First-principles data

Q: What does r2SCAN+SOC give for a (110)-oriented surface of Ti$_{2}$RuAu (space group P4/mmm, #123) (10.7 Å thick film) (remark: doubtful)?
A: The density of states within about 0.2 eV of the Fermi level is 0.918 states/eV per atom.

Task: estimate the PBEsol+DMFT result for Hf substituting for Nb in CrTi2NbN4 (space group P2/m) (1 in 4).
Answer: largest lasting moment of a d shell in the paramagnet 2.108 μB and largest instantaneous moment of a d shell 2.557 μB

Q: What does HSE06 hybrid DFT give for Ba$_{3}$Mg$_{2}$As$_{4}$ (space group C2/m, #12)?
A: The calculated widest gap near the Fermi level is 0.202 eV and the calculated gap between filled and empty levels is 0.202 eV.

Q: What does r2SCAN meta-GGA give for Cs$_{2}$NiPo$_{2}$ (space group Immm, #71) (remark: doubtful)?
A: The hole mass (harmonic mean over directions) is 2.082 m_e.

Q: What does SevenNet-l3i5 (machine-learned potential) give for MgAuSb (space group F$\bar{4}$3m, #216)?
A: The longitudinal speed of sound in a polycrystal is 3.308 km/s, the transverse speed of sound in a polycrystal is 1.305 km/s and the elastic Debye temperature is 153.8 K.

Task: estimate the rVV10 result for iodine incorporated on the tellurium sublattice (site 2 of 3) in WMo$_{3}$Se$_{5}$Te$_{3}$ (space group Pm, #6) (substitution level 1/6).
Answer: substitution energy 0.64 eV

Task: estimate the r2SCAN meta-GGA result for the (110) surface of CsClF (space group I4/mmm) (12.0 Å film).
Answer: ionization potential 6.36 eV

Q: What does r2SCAN meta-GGA give for neutral cobalt on the silver site in NbCo$_{4}$Ag (space group F$\bar{4}$3m, #216) (24-atom supercell, elemental reference states)?
A: The defect formation energy is -0.32 eV.